At the r2SCAN level, Si dangling bond back-bonded to two Si and one O near the HfO2/Si(001) interface (0.4 Å into the Si from interface 1, the upper (001) face of Si against HfO2, total charge 0, reaction: Si• + HCl → Si-Cl + H) (remark: one path at one site in one model; the released atom ends up bonded, not free; a doubtful saddle; no saddle lies above both ends; more than one step, with one saddle converged; r2SCAN's zero-point terms may not suit the hybrids; not checked against measurements) shows a saddle-point energy relative to the neutral dangling bond and HCl at infinite separation of 0.99 eV.